First-principles data

* bare TiN (100) substrate, surface Ti atom (bonded to H and 5 N; 0.1 Å below the adsorbate-free surface's top heavy atom; one of 2 alike) beside intact adsorbed trisilylamine, coverage 0.86 × 10¹⁴ cm⁻²: RPBE ΔSCF on r2SCAN+rVV10 geometries (remark: its lab check passed, but had no case like this; at best metastable, as a reacted form is lower) Ti 2p3/2 chemical shift referenced to the substrate's own Ti 2p3/2 line 0.06 eV